The reaction O-H* + Hf(MeCp)2Me(OMe) → O-Hf(MeCp)2(OMe)* + CH4 (Hf(MeCp)2Me(OMe) = methoxo(methyl)bis(methylcyclopentadienyl)hafnium) on SiOCH, modeled as methylated amorphous SiO<sub>2</sub> with 2.8 Si-CH<sub>3</sub> and 1.4 OH per nm² (1.45 nm² of surface per supercell) was studied in ωB97M-V//r2SCAN+rVV10 (remark: r2SCAN+rVV10 missed its lab check on barriers; one patch of a glass that a learned potential made; the slab may have a lower form), where its transition-state energy relative to the adsorbed state equals 0.92 eV and its ΔE‡ relative to the separated reactants equals -0.23 eV.